DFT results

PBE run on PtMn in P4/mmm, #123 finished: magnetic moment = 0.00 μB/atom
PET-MAD-S 1.6 (machine-learned potential) run on Cd2SSe in P3m1, #156 finished: volume = 27.0 Å³/atom